First-principles data

## GeBi2P2I2 (space group R-3m)
r2SCAN+rVV10 results
V/N: 28.5 A^3/atom

## SnBi<sub>2</sub>Te<sub>4</sub> (space group I-4m2)
PET-OMAD-S (machine-learned potential) results
V/N: 33.9 A^3/atom